Simulation summary

α-cristobalite SiO₂(101) surface with 4.9 single silanol groups per nm², band of the O-H stretch of OH bonded to Ru and Si (one mode per cell) at the reacting site before the step O-Ru(C5H5)* + H2O → O-Ru(OH)* + CpH (earlier: RuCp2 binds at O-H and loses Cp as CpH), slab model with a cell area of 1.6 nm²
functional: GGA-PBEsol
mean length of the bonds involved in the stretch: 0.973 Å